DFT results

Calculations on a nanosheet of 3R-molybdenum(IV) selenide (thickness 1 layer) with TPSS (remark: doubtful: it includes the strain energy of another functional's geometry) yield a heat of formation of -0.69 eV per atom. Calculations on Zn replacing Si (site 2 of 2) in Ni1 Pd1 Si2 (Pmn21) (1-in-16 replacement) with DFT-PBE yield a substitution energy E_sub of 0.13 eV. Calculations on Cd replacing Ga (site 2 of 4) in Ga4 N3 P1 (P3m1) (1-in-16 replacement) with DFT-r2SCAN yield a substitution energy E_sub of 1.06 eV. Calculations on the (001) surface of rock-salt lead monotelluride (Fm-3m) (d_slab = 16.1 Å) with DFT-PBE (remark: doubtful: it includes the strain energy of another functional's geometry) yield a surface energy σ of 0.16 J m-2.